compound; case; functional; remark; mean initial-state C 1s binding-energy shift (relative to the mean line inside the 4H-SiC) [eV]; lowest initial-state C 1s binding-energy shift (relative to the mean line inside the 4H-SiC) [eV]; highest initial-state C 1s binding-energy shift (relative to the mean line inside the 4H-SiC) [eV]
nitrided SiO2 on the (0001) and (000-1) faces of 4H-SiC; model's 3 C atoms bonded to three Si and one O in the 4H-SiC in a stack; PBEsol on HSE06 geometries; "atoms' shifts narrowly missed their lab check; one small model of the interface"; 2.05; 1.97; 2.18